Simulation summary

crystal	symmetry	method	net magnetic moment μ [μ_B/atom]
trigonal GaHg2Ta3Sc2B10	P3m1	r2SCAN meta-GGA	0.0
Ir2ZnB2	I4/mmm	revTPSS	0.0